Computed values

Task: estimate the HSEsol result for RhCu3Al6 (P3m1).
Answer: density of states N(E) averaged over approximately EF ± 0.2 eV 0.141 states/eV per atom

Task: estimate the DFT (r2SCAN) result for TiAl3N4 (No. 221) (on the lattice of Al3InN4).
Answer: net magnetic moment μ 0.04 μ_B/atom

Task: estimate the hybrid DFT (HSE06) result for MnGeSe4 (No. 12) (spins ferromagnetic).
Answer: computed E_gap 0.00 eV

Task: estimate the DFT (r2SCAN) result for In5C3N (P63mc) (-0.75% biaxial strain in the (10-10) plane).
Answer: computed E_gap 0.00 eV

Task: estimate the rev-vdW-DF2 result for HfW2Se8 (No. 164).
Answer: cell volume per atom 28.5 Å^3/atom

Q: What does HISS give for PoCl2 (No. 123) (started as P4/mmm)?
A: The density of states N(E) averaged over approximately EF ± 0.2 eV is 0.414 states/eV per atom and the ⟨vF⟩ is 8.817 10⁵ m/s.

Q: What does rev-vdW-DF2 give for FeC4O4 (No. 72) (-1% uniaxial strain along [100])?
A: The computed E_gap is 2.00 eV.

Task: estimate the optPBE-vdW result for WIn2OF5 (No. 107).
Answer: density of states N(E) averaged over approximately EF ± 0.2 eV 0.614 states/eV per atom

Task: estimate the DFT (r2SCAN) result for SrLa2SnO6 (R-3).
Answer: cell volume per atom 15.7 Å^3/atom

Task: estimate the rigid-ion Morse (force field) result for MgZnO2 (Cm) (+1.6% biaxial strain in the (001) plane).
Answer: E_strain 2.806 meV/atom and avg. in-plane stress (+ = tension) 2.349 GPa

Q: What does DFT (r2SCAN) give for Nb7W (I4/mmm)?
A: The bulk modulus B is 189 GPa.

Task: estimate the HSE06+D3 result for C22H18B2 (No. 14) (at 4 GPa).
Answer: longest H bond length in the first coordination shell 1.093 Å and ΔV/V0 -17.21 %